Simulation summary

crystal & space group & method & result & experimental value \\
\hline
In4 N2 P1 Sb1 & I4̄, No. 82 & r2SCAN meta-GGA & V/N 22 Å³/atom & - \\
zirconium dioxide (ZrO₂) & P4₂/nmc, No. 137 & QSGW & theoretical E_g 6.8 eV & band gap = 5.8 eV (tetragonal) \\